Calculated properties

Compound, Space group, Theory, Compression modulus [GPa]
CrMgPd14, P4/mmm, DFT (r2SCAN), 169
BBe2F2O3Tl, R32, DFT (r2SCAN), 60